formula; case; method; remark; reaction energy ΔE per replacement of O with NH on the pristine film, consuming NH3 and releasing H2O (negative if favourable) [eV]
a free-standing (111) film of 5 cation layers cut from non-polar orthorhombic (Pbcn) ZrO2; indexed on a 5.0 × 5.6 × 5.2 Å cell, with 2 × (O replaced by NH) on each face per 48 Å² cell; PBEsol on r²SCAN+rVV10 geometries; "not checked against measurements; the Pbcn crystal isn't quite a minimum; the bare film is only metastable; it may have no barrier to the lower form; only metastable"; 1.135